Calculated properties

monoclinic Sc4BiPTe2 (P2/m) by r2SCAN => N(E_F) 0.52 per eV per atom
cubic K4AgNp3O12 (Im-3m) by r2SCAN+U => N(E_F) 0.17 per eV per atom
tetragonal Ni12Sn3Te (P4/mmm) by r2SCAN => N(E_F) 0.47 per eV per atom
tetragonal IrPdPt2 (P4/mmm) by r2SCAN => N(E_F) 1.47 per eV per atom